1. bare W(110), surface W atom (bonded to 10 W, and to Cl and Al of the adsorbate; 0.1 Å above the adsorbate-free surface's top heavy atom) beside intact adsorbed AlMe2Cl, coverage 0.88 per nm²: r²SCAN+rVV10 (remark: at best metastable, as a reacted form is lower) min. W-W bond distance 2.72 Å, maximum W–W bond length 3.22 Å, tungsten–chlorine bond distance to the adsorbate 2.53 Å, tungsten–aluminum bond distance to the adsorbate 2.97 Å